First-principles data

[harmonic transition-state theory on rev-vdW-DF2] CH3OH(ads) → CH2OH(ads) + H(ads) on Ru(0001) with 1.3 nm⁻² of preadsorbed 2,4-dimethylpentadienyl, 1.59 nm² cell, dmpd: 2,4-dimethylpentadienyl (remark: this method missed its lab check on clean surfaces' barriers): log10 of the forward rate constant in s⁻¹ (200 °C) = 6.5, log10 of the forward rate constant in s⁻¹ (300 °C) = 7.5, log10 of the forward rate constant in s⁻¹ (400 °C) = 8.2, log10 of the backward rate constant in s⁻¹ (300 °C, per site at unit coverages) = 5.3
[harmonic transition-state theory on optB88-vdW//rev-vdW-DF2] Co(CO)3(NO)(a) → Co(CO)3(a) + NO(a), CoSi2(110), Co/Si termination (remark: the same calculation in rev-vdW-DF2 missed its lab check on barriers; a bond is so stretched that an adsorbate may be little more than its pieces; a ligand is bound by another atom than usual; the saddle has no imaginary mode on a rigid slab; it probably has a faster way to split): log10 of the forward rate constant in s⁻¹ (200 °C) = 12.7, log10 of the forward rate constant in s⁻¹ (300 °C) = 12.6, log10 of the forward rate constant in s⁻¹ (400 °C) = 12.6
[harmonic transition-state theory on RPBE//rev-vdW-DF2] loss of one H atom from adsorbed Hf(NH3)F4 to the Hf/N-terminated HfN(100) surface, leaving Hf(NH2)F4* and H*: log10 of the forward rate constant in s⁻¹ (200 °C) = 0.6, log10 of the forward rate constant in s⁻¹ (300 °C) = 2.5, log10 of the forward rate constant in s⁻¹ (400 °C) = 3.9, log10 of the backward rate constant in s⁻¹ (300 °C, per site at unit coverages) = -9.9
[harmonic transition-state theory on optB88-vdW//rev-vdW-DF2] the reaction AlH(CH3)2* → AlH(CH3)* + CH3* on Al-terminated Al3Ta(110) precovered with 5.7 I per nm², 1.4 nm² cell (remark: the same calculation in rev-vdW-DF2 missed its lab check on clean surfaces' barriers; an adsorbed state may be short-lived; the layer rearranges into a higher form than its reference, and a lower one may exist; only an estimate, as no saddle converged; further bonds break past the saddle): log10 of the forward rate constant in s⁻¹ (200 °C) = 6.1, log10 of the forward rate constant in s⁻¹ (300 °C) = 6.9, log10 of the forward rate constant in s⁻¹ (400 °C) = 7.5